SrAu2GeS4 (space group I222), (001) surface; r2SCAN+rVV10; γ_surf: 0.21 J m-2
TlBS2 (space group R-3c), (10-11) surface; r2SCAN+rVV10; γ_surf: 0.22 J m-2
Heusler Co2FeSi, (110) facet; DFT (r2SCAN); γ_surf: 2.32 J m-2
Ca6MoO8 (space group Fm-3m, #225), (210) facet; DFT (r2SCAN); γ_surf: 1.22 J m-2
TiTa2O6 (space group P-1), (011) surface; DFT (r2SCAN); γ_surf: 1.43 J m-2
Hf4RhHg (space group P4/mmm, #123), (103) facet; DFT (PBEsol); γ_surf: 1.78 J m-2
Ba4Ag3Mn2O4Se4 (space group Ibam), (001) surface; DFT (r2SCAN); γ_surf: 0.57 J m-2
Hf4ZrN5 (space group R3m, #160), (10-11) facet; DFT (r2SCAN); γ_surf: 2.18 J m-2
W5Si3-type pentavanadium trisilicide, (411) facet; DFT (r2SCAN); γ_surf: 2.63 J m-2
BiMoO4 (space group Cmcm, #63), (111) facet; DFT (r2SCAN); γ_surf: 0.82 J m-2
silver aluminium sulfide (space group P3m1, #156), (20-21) facet; r2SCAN+rVV10; γ_surf: 0.58 J m-2
orthorhombic molybdenum digermanide, (001) facet; r2SCAN+rVV10; γ_surf: 1.96 J m-2
HgCd2S3 (space group Cc, #9), (13-3) facet; DFT (r2SCAN); γ_surf: 0.39 J m-2
CuGa3As2Te2 (space group P-4m2, #115), (100) facet; DFT (r2SCAN) (remark: may be polar); γ_surf: 0.57 J m-2
HoCoSi2 (space group Cmcm), (111) surface, no spin; DFT (r2SCAN); γ_surf: 1.67 J m-2
RbAg2AsS4 (space group I-42m, #121), (001) facet; r2SCAN+rVV10; γ_surf: 0.34 J m-2